Na$_{3}$Ag$_{3}$Sb$_{2}$ [R$\bar{3}$m, No. 166], uniaxial [0001] strain of +2%, laterally clamped
functional: MACE-MPA-0 (machine-learned potential)
remark: without LO-TO splitting
highest zone-center phonon: 190 cm⁻¹

Nb$_{2}$Ta [C2/m, No. 12]
functional: MACE-MPA-0 (machine-learned potential)
remark: without LO-TO splitting
highest zone-center phonon: 180 cm⁻¹

LiSnP [P6$_{3}$mc, No. 186]
functional: PET-OMat-S (machine-learned potential)
remark: without LO-TO splitting
highest zone-center phonon: 274 cm⁻¹

NiRhAl$_{2}$ [P4/mmm, No. 123]
functional: r2SCAN meta-GGA
remark: without LO-TO splitting
highest zone-center phonon: 362 cm⁻¹

RuRh$_{2}$Pt [I$\bar{4}$m2, No. 119], +1% uniaxial strain parallel to [001]
functional: DFT (PBEsol)
remark: without LO-TO splitting
highest zone-center phonon: 217 cm⁻¹

Pt$_{2}$Si (diplatinum silicide) [I4/mmm, No. 139]
functional: PET-OMat-S (machine-learned potential)
remark: without LO-TO splitting
highest zone-center phonon: 324 cm⁻¹

TaNi [Cmcm, No. 63]
functional: HSE12s
remark: without LO-TO splitting
highest zone-center phonon: 290 cm⁻¹

CdSc$_{3}$N [Pm$\bar{3}$m, No. 221]
functional: BLYP
remark: without LO-TO splitting
highest zone-center phonon: 397 cm⁻¹

monoclinic TiGeS2Se2 [C2/m], constrained to the SiGeS2Se2 lattice
functional: r2SCAN+rVV10
remark: without LO-TO splitting
highest zone-center phonon: 391 cm⁻¹

Ga$_{2}$CS [I$\bar{4}$2d, No. 122]
functional: DFT (PBEsol)
remark: without LO-TO splitting
highest zone-center phonon: 695 cm⁻¹

ZrNbAl$_{4}$ [F$\bar{4}$3m, No. 216], biaxially strained by +1% in the (001) plane, cell otherwise fixed
functional: HSE06 hybrid DFT
remark: without LO-TO splitting
highest zone-center phonon: 501 cm⁻¹

TiWCoCu [Pmmm, No. 47], +2% uniaxial strain parallel to [001]
functional: HISS
remark: without LO-TO splitting
highest zone-center phonon: 355 cm⁻¹

CaCd$_{2}$As$_{2}$ [P$\bar{3}$m1, No. 164]
functional: PET-OMAD-S (machine-learned potential)
remark: without LO-TO splitting
highest zone-center phonon: 188 cm⁻¹

TaNb$_{2}$Mo$_{2}$Rh [I4mm, No. 107], at a pressure of 12 GPa
functional: PET-OMAD-S (machine-learned potential)
remark: without LO-TO splitting
highest zone-center phonon: 272 cm⁻¹

pyrite-type SnO2 [Pa-3], +1% uniaxial strain along [111]
functional: PET-MAD-S 1.6 (machine-learned potential)
remark: without LO-TO splitting
highest zone-center phonon: 658 cm⁻¹
experiment: unstrained SnO2 (rutile, P42/mnm): highest zone-centre phonon 776 cm⁻¹ (single crystal, B2g, Raman)

Ga$_{5}$AlP$_{2}$As$_{4}$ [R3, No. 146], +2.4% uniaxial strain parallel to [1$\bar{1}$00]
functional: HSE06 hybrid DFT
remark: without LO-TO splitting
highest zone-center phonon: 408 cm⁻¹